Simulation summary

Within HSE, NaAg2F6 [C2/c, monoclinic] is found to have a computed lowest direct bandgap of 2.07 eV, a density of 4.32 g/cc and a decomposition energy ΔEd (compound minus competing phases) of 61 meV atom⁻¹.

aluminium titanate (Al2TiO5) [Pnna, orthorhombic] was studied in r²SCAN, where its density equals 4.08 g/cc and its atomization energy per atom equals 6.46 eV/atom. In the lab, Al2TiO5 (Cmcm) shows a density of 3.73 g/cm³ (theoretical (X-ray) density).

Within r²SCAN, Ti2Fe2RhSn [P-3m1, trigonal] is found to have a B0 of 152 GPa.

The (321) face of Ta3W [Pm-3n, cubic] was studied in r²SCAN, where its surface energy equals 2.85 J/m^2.